{"formula": "Ba2ZrTiO6", "sg": "P4/mmm", "case": "+3% uniaxial strain along [110], other dimensions held", "xc": "r²SCAN", "average distance from each atom to its closest neighbor [Å]": 2.201, "shortest Zr–X distance (X in the first shell) [Å]": 2.091, "distance from zirconium to the furthest atom in its first coordination sphere [Å]": 2.142}
{"formula": "tetragonal Ti2HfCN2", "sg": "I4/mmm", "case": "uniaxial [001] strain of -4.5%, laterally clamped", "xc": "r²SCAN", "average distance from each atom to its closest neighbor [Å]": 2.027, "shortest Ti–X distance (X in the first shell) [Å]": 1.985, "distance from titanium to the furthest atom in its first coordination sphere [Å]": 2.209}